Computed values

formula; space group; functional; formation enthalpy [eV/atom]
KUOS2; P2_1/m, no. 11; r2SCAN+rVV10; -2.12
Li4Co5SnO12; C2/m, no. 12; r2SCAN+U; -1.58
Ru2Ir; C2/m, no. 12; r2SCAN; -0.05
AgMnScBr6; P-31c, no. 163; r2SCAN+U+rVV10; -1.36
TaNbCo; Fmmm; r2SCAN; -0.14
RbK2NpS4; P2/m, no. 10; r2SCAN+rVV10; -1.51
Gd3In5O12; Ia-3d, no. 230; r2SCAN; -2.47
CsNpF5; C2/c, no. 15; r2SCAN+U; -3.68
LaIr3Ge2; P6/mmm, no. 191; r2SCAN; -0.72
Mg4Ir2AlSi; P-6m2, no. 187; r2SCAN; -0.59
La2CoRh3As4; P-4m2, no. 115; r2SCAN; -0.98
C19H14BrNO5; P2_1, no. 4; r2SCAN+rVV10; -0.15
Ce2SF4; R-3m; r2SCAN+U; -4.02
C12H6Cl2N4O5; P-1; r2SCAN+rVV10; -0.02
SrCuZn2; R3m; r2SCAN; -0.21
Fe3PdAs4; Pm, no. 6; r2SCAN; -0.12
C10H10N2O4; P-1, no. 2; r2SCAN+rVV10; -0.26
Zr4AlGeC2; P-6m2, no. 187; r2SCAN; -0.82
C22H28Cd3N2O14P2; P-1, no. 2; r2SCAN+rVV10; -0.61
TiCuSi; P-62m, no. 189; r2SCAN; -0.55
CeAm2O4; Pbam; r2SCAN+U; -3.36
Sr2Rh2O7; Fd-3m, no. 227; r2SCAN; -1.61
Ca2Cu3AlGe4; P-4m2, no. 115; r2SCAN; -0.42
TiNi6Al; P4/mmm, no. 123; r2SCAN; -0.45
Cs6PbI8; R-3; r2SCAN+rVV10; -1.56
Tl2Pb7; P-31m, no. 162; r2SCAN; -0.01
Hf2WIn; P4/mmm, no. 123; r2SCAN; -0.18
Ag5Se2F2; C2/m; r2SCAN; -0.56
ordered TlBr0.5Cl0.5; P4/mmm, no. 123; r2SCAN+rVV10; -1.04
La2Ti3VO10; C222, no. 21; r2SCAN+U; -3.36
ordered Rb0.5Li0.5Br0.5Cl0.5; Cmcm, no. 63; r2SCAN+rVV10; -2.05
HgCrF5; C2/c, no. 15; r2SCAN+U; -2.40